When KUOS₂ in P2₁/m, no. 11 is calculated with r2SCAN+rVV10, the mean Bader charge on potassium atoms is 0.86 e, the mean Bader charge on uranium atoms is 2.38 e, the mean Bader charge on oxygen atoms is -1.06 e and the mean Bader charge on sulfur atoms is -1.09 e.